Calculated properties

formula, space group, functional, result
K2PrCl5, Pnma, r2SCAN+rVV10, single-crystal elastic constant C11 32.9 GPa; single-crystal elastic constant C12 17.4 GPa; single-crystal elastic constant C13 10.9 GPa; single-crystal elastic constant C22 52.5 GPa; single-crystal elastic constant C23 20.5 GPa; single-crystal elastic constant C33 39.6 GPa
CrFe4Al3, P4/mmm, r2SCAN, single-crystal elastic constant C11 182 GPa; single-crystal elastic constant C12 125 GPa; single-crystal elastic constant C13 105 GPa; single-crystal elastic constant C33 225 GPa; single-crystal elastic constant C44 128 GPa; single-crystal elastic constant C66 110 GPa
Sr4InO5, I4, r2SCAN, single-crystal elastic constant C11 158 GPa; single-crystal elastic constant C12 58.7 GPa; single-crystal elastic constant C13 57.9 GPa; single-crystal elastic constant C33 148 GPa; single-crystal elastic constant C44 45.8 GPa; single-crystal elastic constant C66 43.6 GPa
CsNi(SCN)3, P21/c, r2SCAN, single-crystal elastic constant C46 1.3 GPa
Pr3AsS5Cl2, Cc, r2SCAN, single-crystal elastic constant C11 87.5 GPa; single-crystal elastic constant C12 40.5 GPa; single-crystal elastic constant C13 34.1 GPa; single-crystal elastic constant C22 92.3 GPa; single-crystal elastic constant C23 43.5 GPa; single-crystal elastic constant C33 95.1 GPa
BaLaCoNbO6, P1, r2SCAN+U, single-crystal elastic constant C11 222 GPa; single-crystal elastic constant C12 83.1 GPa; single-crystal elastic constant C13 121 GPa; single-crystal elastic constant C22 227 GPa; single-crystal elastic constant C23 122 GPa; single-crystal elastic constant C33 235 GPa
SmPS, Pnma, r2SCAN, single-crystal elastic constant C44 42.6 GPa; single-crystal elastic constant C55 42.3 GPa; single-crystal elastic constant C66 47.2 GPa
GePO3F, P21/c, r2SCAN+rVV10, single-crystal elastic constant C46 1.8 GPa
LaMnCoP2, I-4m2, r2SCAN, single-crystal elastic constant C11 179 GPa; single-crystal elastic constant C12 42.6 GPa; single-crystal elastic constant C13 65.4 GPa; single-crystal elastic constant C33 111 GPa; single-crystal elastic constant C44 51.1 GPa; single-crystal elastic constant C66 64.3 GPa
Ba2Te3, P-1, r2SCAN+rVV10, single-crystal elastic constant C24 9.5 GPa; single-crystal elastic constant C25 -1.4 GPa; single-crystal elastic constant C26 -1.9 GPa; single-crystal elastic constant C34 2.0 GPa; single-crystal elastic constant C35 6.1 GPa; single-crystal elastic constant C36 8.0 GPa
Cu2HfSe2S, C2/m, r2SCAN, single-crystal elastic constant C44 17.6 GPa; single-crystal elastic constant C55 30.9 GPa; single-crystal elastic constant C66 21.9 GPa; single-crystal elastic constant C15 16.0 GPa; single-crystal elastic constant C25 10.4 GPa; single-crystal elastic constant C35 11.8 GPa
Ag2In8Sn, P-1, r2SCAN, single-crystal elastic constant C45 0.1 GPa; single-crystal elastic constant C46 0.4 GPa; single-crystal elastic constant C56 1.5 GPa
TaNb6Pd, I4/mmm, r2SCAN, single-crystal elastic constant C11 264 GPa; single-crystal elastic constant C12 150 GPa; single-crystal elastic constant C13 144 GPa; single-crystal elastic constant C33 271 GPa; single-crystal elastic constant C44 50.6 GPa; single-crystal elastic constant C66 69.6 GPa
ZnAlGe2As4, Fmm2, r2SCAN, single-crystal elastic constant C44 47.7 GPa; single-crystal elastic constant C55 42.1 GPa; single-crystal elastic constant C66 31.4 GPa
Rh2GeSb, Pmc21, r2SCAN, single-crystal elastic constant C44 85.4 GPa; single-crystal elastic constant C55 99.5 GPa; single-crystal elastic constant C66 77.4 GPa
ZrPtSi3, P2/m, r2SCAN, single-crystal elastic constant C46 3.5 GPa